{"compound": "delafossite YCuO2", "space_group": "R-3m", "method": "PBEsol+U", "remark": "without LO-TO splitting", "ω_max(Γ) [1/cm]": 655}
{"compound": "BeSO4", "space_group": "I-4", "system": "at 4.5 GPa", "method": "DFT-PBEsol", "remark": "without LO-TO splitting", "ω_max(Γ) [1/cm]": 1124}
{"compound": "K2NiF4-type Ca2SiO4", "method": "DFT-HSE06", "remark": "without LO-TO splitting", "ω_max(Γ) [1/cm]": 741}
{"compound": "V-Co-Ga compound VCo3Ga2", "space_group": "P4/mmm", "method": "DFT-PBEsol", "remark": "without LO-TO splitting", "ω_max(Γ) [1/cm]": 303}
{"compound": "HgF (mercury fluoride)", "space_group": "I4/mmm", "system": "8 GPa", "method": "LDA+SOC", "remark": "without LO-TO splitting", "ω_max(Γ) [1/cm]": 347}
{"compound": "B2PAs", "space_group": "P-4m2", "system": "at 12 GPa", "method": "DFT-r2SCAN", "remark": "without LO-TO splitting", "ω_max(Γ) [1/cm]": 820}
{"compound": "ordered Ge2.5Si1.5C3", "space_group": "Cm", "method": "DFT-r2SCAN", "remark": "without LO-TO splitting", "ω_max(Γ) [1/cm]": 896}
{"compound": "wolframite-type ScTaO4", "system": "+0.75% (010) biaxial strain", "method": "SevenNet-0 (machine-learned potential)", "remark": "without LO-TO splitting", "ω_max(Γ) [1/cm]": 779}
{"compound": "B2 PdCu", "method": "DFT-r2SCAN", "remark": "without LO-TO splitting", "ω_max(Γ) [1/cm]": 213}
{"compound": "Mo3Ir", "space_group": "Pm-3n", "system": "at 7.5 GPa", "method": "MACE-MPA-0 (machine-learned potential)", "remark": "without LO-TO splitting", "ω_max(Γ) [1/cm]": 201}
{"compound": "Mg-Ta-Pd compound MgTaPd6", "space_group": "P4/mmm", "method": "EAM (force field)", "remark": "without LO-TO splitting", "ω_max(Γ) [1/cm]": 328}
{"compound": "TaCuSi2 (tantalum copper silicide)", "space_group": "P4/nmm", "method": "PET-OMat-S (machine-learned potential)", "remark": "without LO-TO splitting", "ω_max(Γ) [1/cm]": 358}
{"compound": "InGaO3", "space_group": "R3c", "system": "+0.75% biaxial strain in the (0001) plane", "method": "DFT-PBEsol", "remark": "without LO-TO splitting", "ω_max(Γ) [1/cm]": 622}
{"compound": "Hf-Nb-Bi compound Hf2NbBi", "space_group": "P4/mmm", "system": "with the lattice vectors of Hf2NbSb", "method": "DFT-HSE06", "remark": "without LO-TO splitting", "ω_max(Γ) [1/cm]": 215}
{"compound": "Nb4W", "space_group": "I4/m", "method": "DFT-r2SCAN", "remark": "without LO-TO splitting", "ω_max(Γ) [1/cm]": 221}
{"compound": "ScInN2", "space_group": "R3m", "system": "-1.5% biaxial strain in the (0001) plane", "method": "PET-MAD-S 1.6+D3(BJ) (machine-learned potential)", "remark": "without LO-TO splitting", "ω_max(Γ) [1/cm]": 598}
{"compound": "CaRhAs (calcium rhodium arsenide)", "space_group": "P-6m2", "method": "DFT-PBEsol", "remark": "without LO-TO splitting", "ω_max(Γ) [1/cm]": 265}
{"compound": "AlGa3P4", "space_group": "P3m1", "system": "+1.8% shear strain between [0001] and [1-100]", "method": "PET-MAD-S 1.6+D3(BJ) (machine-learned potential)", "remark": "without LO-TO splitting", "ω_max(Γ) [1/cm]": 459}
{"compound": "Ca-Mg-Ag-Y compound CaMgAgY", "space_group": "F-43m", "system": "uniaxial strain ε = +2.4% along [110]", "method": "PET-OMat-S (machine-learned potential)", "remark": "without LO-TO splitting", "ω_max(Γ) [1/cm]": 220}
{"compound": "KGaS2", "space_group": "I4/mcm", "method": "PET-MAD-S 1.6 (machine-learned potential)", "remark": "without LO-TO splitting", "ω_max(Γ) [1/cm]": 381}
{"compound": "InAlAsSb", "space_group": "P2221", "method": "DFT-r2SCAN", "remark": "without LO-TO splitting", "ω_max(Γ) [1/cm]": 330}
{"compound": "FrK2F3 (francium potassium fluoride)", "space_group": "P-3m1", "system": "uniaxial strain ε = +1.2% along [0001]", "method": "SG4", "remark": "without LO-TO splitting", "ω_max(Γ) [1/cm]": 262}
{"compound": "Ga4BP4Sb", "space_group": "R3m", "system": "at 12 GPa", "method": "DFT-r2SCAN", "remark": "without LO-TO splitting", "ω_max(Γ) [1/cm]": 625}
{"compound": "In5Ga2Sb3As4", "space_group": "R3m", "method": "PET-OMAD-S (machine-learned potential)", "remark": "without LO-TO splitting", "ω_max(Γ) [1/cm]": 237}
{"compound": "HfTa2NbC4 (hafnium tantalum niobium carbide)", "space_group": "Pmm2", "method": "DFT-PBEsol", "remark": "without LO-TO splitting", "ω_max(Γ) [1/cm]": 677}
{"compound": "LuCu4In", "space_group": "F-43m", "method": "SevenNet-0 (machine-learned potential)", "remark": "without LO-TO splitting", "ω_max(Γ) [1/cm]": 268}
{"compound": "Co2GaGe (cobalt gallium germanide)", "space_group": "Fm-3m", "method": "HSEsol", "remark": "without LO-TO splitting", "ω_max(Γ) [1/cm]": 227}
{"compound": "Au-Ga compound Au2Ga", "space_group": "P63/mmc", "method": "DFT-r2SCAN", "remark": "without LO-TO splitting", "ω_max(Γ) [1/cm]": 164}
{"compound": "Ta-Zr-Mo compound TaZrMo4", "space_group": "F-43m", "system": "with the lattice vectors of HfZrMo4", "method": "MACE-MPA-0 (machine-learned potential)", "remark": "without LO-TO splitting", "ω_max(Γ) [1/cm]": 207}
{"compound": "Cs3H2F", "space_group": "Immm", "system": "+1.5% (001) biaxial strain", "method": "DFT-PBEsol", "remark": "without LO-TO splitting", "ω_max(Γ) [1/cm]": 608}
{"compound": "Rb3MoO3F3", "space_group": "R3", "method": "optB88-vdW", "remark": "without LO-TO splitting", "ω_max(Γ) [1/cm]": 871}
{"compound": "In-Sn compound In7Sn2", "space_group": "P-31m", "method": "PET-OMat-S (machine-learned potential)", "remark": "without LO-TO splitting", "ω_max(Γ) [1/cm]": 84}